Simulation summary

α-cristobalite SiO2(101) with 2.4 OSiMe3 and 2.4 OH per nm², Cl atom (in Cl2OS; bonded to S; Cl-S 2.06 Å) of reacted SOCl2 (turned into CH3Cl2OS (with CH3 from the slab, on Si)), coverage 0.61 per nm²; HSE06 ΔSCF on r²SCAN+rVV10 geometries (remark: its lab check passed, but had no case like this; one of several forms of this termination; other products may be lower; less sure, as electrons probably drifted into a level that the hole pulls down); Cl 2p3/2 core-level binding energy (CLBE, from the surface's pre-adsorption vacuum level, aligned to one measured peak) 205.02 eV
InGaZnO4 with an amorphous structure, In atom (with a share of the trapped electrons; neighbours O at 2.12, 2.13, 2.21 and 2.27 Å; nearest metal In at 2.83 Å; 1.78 Å from the defect) at an O vacancy with one H 3.5 Å away (charge -1; as H on metal; the missing O was bonded to 3 In and 1 Ga; the metals nearest to the vacant site are In at 1.6 Å, In at 1.8 Å, In at 2.2 Å, Zn at 3.5 Å and Ga at 3.6 Å); LAK on r²SCAN geometries (remark: such values missed their lab check, which had only other elements; a learned potential made the glass; metals trap two of the electrons, and in HSE06 such forms are almost never as stable as charge +1); QCC C_Q for In-115 -123 MHz; η_Q 0.64
GaF3(01-12) with one added GaF3 unit, ligand transfer F* + SiCl2(CH3)2 → Cl* + SiFCl(CH3)2, which hands Cl to the added Ga atom (originally bonded to 6 F), 2.01 nm² cell; rev-vdW-DF2//r²SCAN+rVV10 (remark: not checked against measurements; includes a rearrangement after desorption; the product has a lower form); ΔE_des of the gaseous product -0.27 eV
zircon-type hafnium orthosilicate, P–Si defect pair (P_Si–Si_Hf), charge 0, spin 1/2, about C1 symmetry, nucleus: P with 4 O at 1.50 to 1.57 Å, part of the defect, 3.39 Å from the atom with the most spin; r²SCAN on HSE06 geometries (remark: the isotropic part lacks core polarization); ³¹P isotropic hyperfine interaction a_iso 0.22 MHz; axial hyperfine parameter b of phosphorus-31 (with A∥ = a + 2b) 2.04 MHz